DFT results

With r²SCAN+SOC, we obtain for Ca2La4CoNi3 (Cm) (+2% (001) biaxial strain) a DOS near EF (about ±0.2 eV) of 0.829 states/eV per atom, an E(ε) − E(0) of 4.815 meV/atom and an average of the two in-plane principal stresses (tension taken as positive) of 1.380 GPa.

Calculations on ZrTiN2O (Fmm2) with HSE06 (remark: doubtful: it includes the strain energy of another functional's geometry) yield a ΔH_mix relative to Zr2N2O (I4/mmm) and Ti2N2O (I4/mmm) of 30.83 meV/atom.

Calculations on SrNiSn2Ge (I4mm) with MACE-MPA-0 (machine-learned potential) yield a ΔHf of -0.44 eV per atom.

Calculations on Ga5AlAs4Sb2 (P3m1) with PBEsol yield a lowest zone-centre optic mode frequency (negative when imaginary) of 31.41 cm⁻¹, a directionally averaged lattice thermal conductivity κL at 300 K of 17.40 W/(m K), a basal-plane (⊥ c) lattice thermal conductivity at T = 300 K of 20.43 W/(m K) and an average κL at 300 K (isotopically pure) of 17.66 W/(m K).

With HSE06, we obtain for ordered NbGa0.5Al1.5 (R-3m) (P = 3 GPa) a DOS near EF (about ±0.2 eV) of 0.481 states/eV per atom.

Calculations on FeB-type TiSi ([100]–[010] shear strain: +3.38%) with PBEsol yield a DOS near EF (about ±0.2 eV) of 0.301 states/eV per atom, an E(ε) − E(0) of 8.298 meV/atom and a shear stress component of 5.403 GPa.

With MACE-MPA-0 (machine-learned potential), we obtain for Ca2Au4ZnGaIn2 (C222) a ΔHf of -0.50 eV per atom.

Calculations on half-Heusler TiCoSb (F-43m) (+1.5% biaxial strain in the (001) plane) with LDA yield a computed band-gap energy of 0.99 eV.